Calculated properties

Within r2SCAN, D0a AlCu$_3$ is found to have a ratio of absorption cross-section to particle volume for a small sphere suspended in water at wavelengths of 400 to 700 nm of 28 μm²/μm³ and a ratio of absorption cross-section to particle volume for a small sphere suspended in water at wavelengths of 700 to 1350 nm of 1.6 μm²/μm³.

GaHf$_4$S$_8$ in #166 was studied in r2SCAN, where its ratio of absorption cross-section to particle volume for a small sphere suspended in water at wavelengths of 400 to 700 nm equals 4.4 μm²/μm³ and its ratio of absorption cross-section to particle volume for a small sphere suspended in water at wavelengths of 700 to 1350 nm equals 2.7 μm²/μm³.

Within r2SCAN, Mg5Rh6Si in Cmmm is found to have a ratio of absorption cross-section to particle volume for a small sphere suspended in water at wavelengths of 400 to 700 nm of 22 μm²/μm³ and a ratio of absorption cross-section to particle volume for a small sphere suspended in water at wavelengths of 700 to 1350 nm of 7.1 μm²/μm³.

BrClPu in #156 was studied in r²SCAN+rVV10, where its ratio of absorption cross-section to particle volume for a small sphere suspended in water at wavelengths of 400 to 700 nm equals 13 μm²/μm³ and its ratio of absorption cross-section to particle volume for a small sphere suspended in water at wavelengths of 700 to 1350 nm equals 16 μm²/μm³.

AgAl$_2$Mg$_8$ in #71 was studied in r2SCAN, where its ratio of absorption cross-section to particle volume for a small sphere suspended in water at wavelengths of 400 to 700 nm equals 6.9 μm²/μm³ and its ratio of absorption cross-section to particle volume for a small sphere suspended in water at wavelengths of 700 to 1350 nm equals 2.5 μm²/μm³.

Cu$_2$RhSr$_2$ in #71 was studied in r2SCAN, where its ratio of absorption cross-section to particle volume for a small sphere suspended in water at wavelengths of 400 to 700 nm equals 23 μm²/μm³ and its ratio of absorption cross-section to particle volume for a small sphere suspended in water at wavelengths of 700 to 1350 nm equals 5.2 μm²/μm³.

N$_4$O$_2$Zr$_9$ in #165 was studied in r2SCAN, where its ratio of absorption cross-section to particle volume for a small sphere suspended in water at wavelengths of 400 to 700 nm equals 17 μm²/μm³ and its ratio of absorption cross-section to particle volume for a small sphere suspended in water at wavelengths of 700 to 1350 nm equals 5.8 μm²/μm³.

AgAlTi$_2$ in #123 was studied in r2SCAN, where its ratio of absorption cross-section to particle volume for a small sphere suspended in water at wavelengths of 400 to 700 nm equals 16 μm²/μm³ and its ratio of absorption cross-section to particle volume for a small sphere suspended in water at wavelengths of 700 to 1350 nm equals 5.6 μm²/μm³.